Compound, System, Functional, Remark, Result
a-In–Ga–Zn–O with cation ratio In:Ga:Zn = 10:1:1, "In atom (neighbours O at 2.16, 2.16, 2.18, 2.19, 2.27 and 2.42 Å; nearest metal In at 3.22 Å; 6.21 Å from the defect) at an O vacancy holding one H (charge 0; as H on metal; the missing O was bonded to 2 In and 1 Ga; nearest metals Ga at 2.1 Å, In at 2.4 Å, In at 2.8 Å, In at 3.2 Å and In at 3.5 Å)", LAK on r²SCAN geometries, a learned potential made the glass; it may ionize in a larger cell; this form is never the stable one in HSE06, net s spin on the atom (in its PAW sphere) 0.003 electrons; net p spin on the atom (in its PAW sphere) 0.002 electrons; net d spin on the atom (in its PAW sphere) 0.001 electrons
Sc/W co-doped tetragonal HfO₂ (P42/nmc) with 12.5% Sc and 6.25% W on the cation sites, "unstressed, disorder represented by a single Hf₂₆Sc₄W₂O₆₄ quasirandom cell", r²SCAN, "not checked against measurements; the tetragonal cell is distorted, and is tetragonal only on average", calculated band gap (counting any defect levels) 3.42 eV
"V_O near the SiO₂/Si₀.₇₅Ge₀.₂₅(001) interface, Si₀.₇₅Ge₀.₂₅ strained to Si", "0.9 Å into the Si0.75Ge0.25 from interface 1, total charge 0, reaction: Si-Si + H2O → Si-OH + H-Si", HSE06 + transition-state theory with a kT/h prefactor, one path at one site in one model; the bonds that change differ from those named; not checked against measurements, log10 of the zero-point-corrected reverse rate per second (at 125 °C) -5.6; log10 of the zero-point-corrected reverse rate per second (at 400 °C) 2.2
an As vacancy with added Cl near the interface of Al2O3 on cation-terminated In0.5Ga0.5As(001), "2.0 Å into the In0.5Ga0.5As from interface 1, the upper cation-terminated (001) face of In0.5Ga0.5As against Al2O3", HISS, one site in one model; one charge is only metastable; the same calculation in HSE06 missed its lab check, transition level above valence band of In0.5Ga0.5As (+2/+1) 1.05 eV
vapor-phase conversion of SiBr₄ and SiCl₄ into SiBr₃Cl and SiBrCl₃ by exchange of ligands, -, transition-state theory with Eckart tunneling on PBE0-D3(BJ)//ωB97X-D3(BJ), not checked against measurements, "log10 of the rate constant in cm³ molecule⁻¹ s⁻¹ (100 °C, high-pressure limit) -42.7; log10 of the rate constant in cm³ molecule⁻¹ s⁻¹ (200 °C, high-pressure limit) -36.8; log10 of the rate constant in cm³ molecule⁻¹ s⁻¹ (300 °C, high-pressure limit) -32.9; log10 of the rate constant in cm³ molecule⁻¹ s⁻¹ (400 °C, high-pressure limit) -30.1"
Pd diffusion along the [11̄00] symmetric tilt boundary with a (112̄2) boundary plane in hcp Ru, -, r²SCAN, this method missed its lab check, migration barrier of the pair of substitutional Pd and a vacancy on Ru sites (along [1-100]) 2.16 eV; migration barrier of the pair of substitutional Pd and a vacancy on Ru sites (along [11-2-3]) 1.39 eV
wurtzite aluminium nitride, "V_N–Be_Al pair, charge -1, spin 1/2, about Cs symmetry, nucleus: Al with 4 N at 1.86 to 1.91 Å, 5.86 Å from the atom with the most spin, mean of 2 alike", r²SCAN on HSE06 geometries, the isotropic part lacks core polarization, isotropic ²⁷Al hyperfine coupling a 17.5 MHz; axial ²⁷Al hyperfine coupling b (A∥ = a + 2b) 1.51 MHz
atomic hydrogen (one atom) on freestanding 1L 1H-MoS₂ with one vacancy in the top S sublayer, -, RPBE-D3(0) on r²SCAN+rVV10 geometries, barely checked against measurements, "binding energy (at its deepest site, against the free atom, positive if bound) 2.50 eV; energy relative to ½ H2 (at its deepest site) -0.22 eV; energy relative to an adatom on the pristine sheet (at its deepest site) -1.82 eV"
aqueous-phase reaction of H₃PO₄ with Cd(OH)(TeH)(H₂O)₂ to form P(O)(OH)₂(OCd(OH)(H₂O)₂) and TeH₂, "solutes in molecular (undissociated) form, 1 M in pure water, implicit solvation only", ωB97M-V/SMD//B3LYP-D4, checked against only a few measurements, Gibbs energy of reaction at 25 °C 21.4 kJ/mol; electronic energy of reaction 3.7 kJ/mol
CuBr(110) slab, "reaction Cu(CO)* + CO(g) → Cu(CO)2* at a top Cu atom (originally bonded to 3 Br), surface unit cell of 1.78 nm²", RPBE//r²SCAN+rVV10, "not checked against measurements; a state may be metastable; the whole slab distorted, so it may not be the real surface", reaction energy of the ligand's uptake -0.37 eV
GaSb (F-43m) with Mg on 1.56% of the Ga sites (2.7×10²⁰ cm⁻³), "periodic array of neutral dopants, at the undoped r2SCAN+rVV10 lattice, no spin-orbit coupling", LAK on r²SCAN geometries, not checked against measurements, number of free holes per dopant 1
4H-carborundum, "O_C–Ga_Si pair, 4H polytype, charge 0, spin 1/2, on the hexagonal site of Si and the quasi-cubic site of C, about C1 symmetry, nucleus: Ga with 3 C at 1.96 Å and 1 O at 2.15 Å, part of the defect, 3.37 Å from the atom with the most spin", DD-PBE0 on HSE06 geometries, -, quadrupole coupling eQVzz/h of ⁶⁹Ga 83.6 MHz; net spin on the atom (in its Voronoi cell) 0.037 electrons